Simulation summary

Formula & Symmetry & Functional & Calculated band gap E_g [eV] \\
\hline
monoclinic RbK5Cl6 & C2/m & HSE & 6.54 \\
tetragonal Pd2Cu5Au & I4/mmm & r²SCAN & 0.00 \\
monoclinic MnCl4 (manganese(IV) chloride) & P2/c & HSE & 1.61 \\
triclinic BaAg2NpBr8 & P-1 & HSE & 1.95 \\